{"compound": "first transition state in the aqueous cleavage of the In-O bond of In(OH)2(H2O)-OIn(OH)2(H2O) (a cluster model of In2O3) by two HF", "system": "3 further explicit waters, etchant at 1 mol/L, its parts already together, a path on which the metal first binds the new group; at this point: In-F forms", "method": "ωB97M-V/SMD//B3LYP-D4", "In(central)–O(leaving) Wiberg index": 0.39, "IAO charge on the central In atom [e]": 1.60, "IAO charge on the leaving O [e]": -0.90, "Wiberg bond index of the forming In–F bond": 0.09}